First-principles data

formula	space group	method	result
Cu$_{3}$ZrTe$_{4}$	P-43m	r2SCAN+rVV10	bulk modulus 36 GPa
RbAgTeCl6	P312	r2SCAN+rVV10	volume 31.7 Å³/atom